First-principles data

Within DFT-PBEsol, the (010) surface of V5Ru6Si in Cmmm (6.3 Å film) is found to have a work function Φ of 4.94 eV.
Within DFT-r2SCAN, Mn$_2$FePtPd$_8$ in Cm is found to have a formation energy from the elements of -0.33 eV per atom.
Within SevenNet-0 (machine-learned potential), a neutral vacant aluminum site (12-fold site) in AgGa$_4$Al$_3$ in P$\bar{1}$ (32-atom supercell, elemental reference states) is found to have a defect formation energy of 0.02 eV.
A chlorine atom occupying an oxygen lattice site (site 2 of 3) in Cs$_2$LiMnO$_4$ in Cmc2$_1$ (substituted fraction x = 1/16) was studied in DFT-PBEsol, where its calculated largest spacing between adjacent energy levels near the Fermi level equals 1.135 eV and its calculated gap between the highest occupied and lowest unoccupied levels equals 1.135 eV.
Within DFT-HSE06, Sr$_2$Cu$_4$AlGe$_3$ in P$\bar{4}$m2 is found to have a N(E) within ~0.4 eV of E$_F$ of 0.354 states/eV per atom.
The (110) surface of half-Heusler ZrIrAs in F-43m (8.6 Å film) was studied in DFT-r2SCAN, where its E$_{surf}$ equals 1.81 J m⁻².
Within DFT-PBEsol, stannite Cu$_2$CdGeSe$_4$ in I$\bar{4}$2m is found to have a formation energy from the elements of -0.32 eV per atom.
Within r2SCAN+rVV10, a (001)-oriented surface of Mn$_6$Co$_5$Ni in Immm (18.0 Å thick film) is found to have an E$_{surf}$ of 2.79 J m⁻².